Formula; System; Method; Remark; Result
NiSi₂; densely packed step exposing a triangular microfacet (step B) on the (111) facet, fluorite structure, unreconstructed, terrace ending in a whole Si-Ni-Si layer, one layer high, from the vicinal (110) surface with terraces 4.4 Å wide, third lowest-energy edge termination in PBEsol at midway chemical potentials, whose least coordinated atom is Si with 3 neighbours, with 1 more Si atom per period than the crystal and its terraces would have; PBEsol; such dipoles came out smaller than the few measured ones; step dipole moment per repeat unit (positive when it reduces the work function) -0.176 D
F + Lu system (two neutral atoms in free space); lowest electronic state found, head-on collision, vs. center-of-mass energy; scalar-relativistic ωB97M-V; not checked against measurements; "distance of closest approach at 1000 eV 0.4883 angstrom; distance of closest approach at 3000 eV 0.3341 angstrom"
Cl⁻ + B(OH)₂⁺ ion-pair channel of gas-phase BCl(OH)₂ under electron impact; -; PBE0-D3(BJ)//ωB97X-D3(BJ); not checked against measurements; thermochemical threshold at 0 K 8.48 eV
aqueous species Ga(CH₄N₂O)(H₂O)₅³⁺; "octahedral, singlet, ligand bound by 1 carbonyl O; ligand, in any protonation state: urea"; ωB97M-V/SMD//B3LYP-D4 with no outer waters; -; "Wiberg bond order from Ga to the ligand's carbonyl O 0.50; smallest WBI between Ga and a coordinated water molecule 0.38; highest WBI among the Ga–H2O bonds 0.40"